DFT results

We ran HSE06+D3(BJ) on TiSTe (#187) and found that its enthalpy of formation is -1.0 eV/atom.

When ZrGe2O6 (P-31m) is calculated with OFR2, the enthalpy of formation is -2.3 eV/atom.

When KRhSe2 (R-3m) is calculated with PET-OMAD-S (machine-learned potential), the enthalpy of formation is -0.7 eV/atom.

When Li5Pd (#189) is calculated with RPA@r2SCAN, the enthalpy of formation is -0.2 eV/atom.

When Hg3In3As2PSe3 (Cm) is calculated with DFT-HSE06, the enthalpy of formation is -0.3 eV/atom.

We ran DFT-r2SCAN on GaAl4N5 (#82) and found that its enthalpy of formation is -1.4 eV/atom.

When TaGeSi (#22) is calculated with LAK, the enthalpy of formation is -0.2 eV/atom.

We ran DFT-HSE06 on In2GaSb3 (#156) (remark: doubtful: it includes the strain energy of another functional's geometry) and found that its enthalpy of formation is -0.2 eV/atom.

When NbSi (#62) is calculated with DFT (LDA), the enthalpy of formation is -0.6 eV/atom.

We ran RPA@r2SCAN on AlSb (P42/mnm) and found that its enthalpy of formation is -0.2 eV/atom. Experimentally, AlSb (F-43m) has a formation enthalpy of -50.4 kJ/mol (298 K).

When PdNiGeSi (Pmc21) is calculated with DFT-r2SCAN, the enthalpy of formation is -0.4 eV/atom.

We ran rVV10 on PdTeBr2 (P21/m) and found that its enthalpy of formation is -0.6 eV/atom.

When Cs2LiInCl6 (#164) is calculated with PET-OMat-S (machine-learned potential), the enthalpy of formation is -1.8 eV/atom.

When Ba3SrNi4Si4 (#107) is calculated with DFT-r2SCAN, the enthalpy of formation is -0.5 eV/atom.

When ScCuSe2 (C2/m) is calculated with MS1 (remark: doubtful: it includes the strain energy of another functional's geometry), the enthalpy of formation is -1.2 eV/atom.

When PtSn3S7Se (#160) is calculated with DFT (LDA) (remark: doubtful: it includes the strain energy of another functional's geometry), the enthalpy of formation is -0.5 eV/atom.